Computed values

compound	symmetry	functional	remark	heat of formation [eV atom⁻¹]
Cs2Sr2PAs	P4mm	DFT (PBEsol)	-	-0.78
CaZrGe2O7	C2	DFT (LDA)	doubtful: it includes the strain energy of another functional's geometry	-2.77
Hf2V3Mn	R-3m	hybrid DFT (HSE06)	-	0.17
LiMgPtSn	F-43m	DFT (LDA)	-	-0.71
Tl2SeI4	I4/mmm	optB88-vdW	-	-0.66
InGa2AlP4	Pm	PET-OMat-S (machine-learned potential)	-	-0.40
Au2ZnGa2	P-3m1	MS0	-	-0.27
NaBaAgSnS4	I-4	DFT (r2SCAN)	-	-1.18